DFT results

r²SCAN+rVV10 gives monoclinic K2NpGeSe4 (P2/m) a ΔHf of -1.3 eV atom⁻¹. DFT (r2SCAN) gives tetragonal Ba2Y2O5 (P4/mmm) a ΔHf of -3.3 eV atom⁻¹. DFT (r2SCAN) gives orthorhombic ScCoSi (Pnma) a ΔHf of -0.8 eV atom⁻¹. r²SCAN+rVV10 predicts that triclinic Cs2SiOS2 (P-1) has a ΔHf of -1.8 eV atom⁻¹.